DFT results

ZrNbO4 [P-4m2], Hf substituting for Zr, 1 in 4
functional: PET-OMat-S (machine-learned potential)
substitution energy E_sub: -0.25 eV

Hf2NbTi5Si8 [Pmm2], yttrium at the hafnium position (site 1 of 2), 1/4 substitution
functional: DFT-LDA
remark: doubtful: it includes the strain energy of another functional's geometry
substitution energy E_sub: 0.12 eV